formula	symmetry	method	remark	mean electron effective mass [electron masses]
K2YO6Cl	Fm-3m	PBEsol	-	0.61
BeCd3S2Te2	Fmm2	mBJ	-	0.23
Hf3SeS5	R3	rVV10	-	0.60
SrCaPd2O6	Amm2	TASK	doubtful	1.29
Sc2InGaO6	P-3m1	SG4	-	0.29
Na2SeS	P63mc	PBEsol	-	0.34
KNa2Ag3SbP	R3m	PBEsol	-	0.21
BaSr3AsBiO	I4mm	HISS	-	0.26
AgCd2InS4	I-42m	WC	-	0.10
Cs2Sr2SbAs	P4mm	PBEsol	-	0.21
Mg2Sb3As	C2	r2SCAN	-	0.25
Au2TlBiCl6	R-3	r2SCAN	doubtful: it relaxed to a cell whose proportions differ from the given one's by over 8%	0.53
PSeCl	P3m1	r2SCAN+D4	-	0.34
BaAu2SnSe4	I222	r2SCAN	doubtful	0.39
Sr2Zr3O8	C2/m	EV93	-	1.35
NaCaHgSb	F-43m	r2SCAN+rVV10	-	0.18